At the r2SCAN+rVV10 level, triclinic PtSe2F (P-1) shows an average frequency weighted by the Pt partial VDOS of 134 cm⁻¹, an average frequency weighted by the Se partial VDOS of 181 cm⁻¹ and an average frequency weighted by the F partial VDOS of 235 cm⁻¹.

At the r2SCAN level, AlB2-type CrB2 shows an average frequency weighted by the Cr partial VDOS of 246 cm⁻¹ and an average frequency weighted by the B partial VDOS of 653 cm⁻¹.

At the r2SCAN level, hexagonal Gd3CuSnS7 (P6_3) shows an average frequency weighted by the Gd partial VDOS of 97 cm⁻¹, an average frequency weighted by the Cu partial VDOS of 139 cm⁻¹, an average frequency weighted by the Sn partial VDOS of 149 cm⁻¹ and an average frequency weighted by the S partial VDOS of 241 cm⁻¹.

At the r2SCAN level, ZnTiTeO6 (P-31c) shows an average frequency weighted by the Zn partial VDOS of 129 cm⁻¹, an average frequency weighted by the Ti partial VDOS of 305 cm⁻¹, an average frequency weighted by the Te partial VDOS of 245 cm⁻¹ and an average frequency weighted by the O partial VDOS of 469 cm⁻¹.

According to r2SCAN, orthorhombic Ca2ZnP2 (Cmc2_1) has an average frequency weighted by the Ca partial VDOS of 181 cm⁻¹, an average frequency weighted by the Zn partial VDOS of 137 cm⁻¹ and an average frequency weighted by the P partial VDOS of 243 cm⁻¹.

At the r2SCAN level, trigonal PdSnF6 (P-31c) shows an average frequency weighted by the Pd partial VDOS of 159 cm⁻¹, an average frequency weighted by the Sn partial VDOS of 217 cm⁻¹ and an average frequency weighted by the F partial VDOS of 304 cm⁻¹.

At the r2SCAN+rVV10 level, TaSb3S8 (R-3m) shows an average frequency weighted by the Ta partial VDOS of 105 cm⁻¹, an average frequency weighted by the Sb partial VDOS of 117 cm⁻¹ and an average frequency weighted by the S partial VDOS of 221 cm⁻¹.

According to r2SCAN, orthorhombic BiSc2RuO8 (Cmmm) has an average frequency weighted by the Bi partial VDOS of 143 cm⁻¹, an average frequency weighted by the Sc partial VDOS of 263 cm⁻¹, an average frequency weighted by the Ru partial VDOS of 274 cm⁻¹ and an average frequency weighted by the O partial VDOS of 419 cm⁻¹.

At the r2SCAN level, La2P4O13 (C2/c) shows an average frequency weighted by the La partial VDOS of 139 cm⁻¹, an average frequency weighted by the P partial VDOS of 643 cm⁻¹ and an average frequency weighted by the O partial VDOS of 509 cm⁻¹.

At the r2SCAN level, AuSbO3 (C2/m) shows an average frequency weighted by the Au partial VDOS of 94 cm⁻¹, an average frequency weighted by the Sb partial VDOS of 232 cm⁻¹ and an average frequency weighted by the O partial VDOS of 476 cm⁻¹.

According to r2SCAN, orthorhombic Ca2Pb (Pnma) has an average frequency weighted by the Ca partial VDOS of 143 cm⁻¹ and an average frequency weighted by the Pb partial VDOS of 66 cm⁻¹.

According to r2SCAN, beta-MoGe2 (I4/mmm) has an average frequency weighted by the Mo partial VDOS of 195 cm⁻¹ and an average frequency weighted by the Ge partial VDOS of 185 cm⁻¹.

According to r2SCAN, orthorhombic MgB2O4 (Pbcn) has an average frequency weighted by the Mg partial VDOS of 295 cm⁻¹, an average frequency weighted by the B partial VDOS of 912 cm⁻¹ and an average frequency weighted by the O partial VDOS of 547 cm⁻¹.

At the r2SCAN level, tetragonal Cu3PSe4 (I-42m) shows an average frequency weighted by the Cu partial VDOS of 122 cm⁻¹, an average frequency weighted by the P partial VDOS of 310 cm⁻¹ and an average frequency weighted by the Se partial VDOS of 155 cm⁻¹.

At the r2SCAN level, LiNbO3-type ZnTiO3 (R3c) shows an average frequency weighted by the Zn partial VDOS of 166 cm⁻¹, an average frequency weighted by the Ti partial VDOS of 316 cm⁻¹ and an average frequency weighted by the O partial VDOS of 430 cm⁻¹.

According to r2SCAN, cubic AgIn5O8 (F-43m) has an average frequency weighted by the Ag partial VDOS of 88 cm⁻¹, an average frequency weighted by the In partial VDOS of 165 cm⁻¹ and an average frequency weighted by the O partial VDOS of 412 cm⁻¹.